According to r2SCAN meta-GGA, BaHfSeS2 (Pnma) has an energy of formation of -2.1 eV/atom. At the r2SCAN+rVV10 level, K5 O3 Sn1 (C2/m) shows a bulk modulus of 16 GPa. At the r2SCAN meta-GGA level, an Ir1 O6 Sr2 Ta1(1 1 2) slab (P2₁/c) shows a surface energy of 1.6 J/m2. According to r2SCAN meta-GGA, Br2 Nb1 S2 (C2/m) has a bulk modulus of 18 GPa.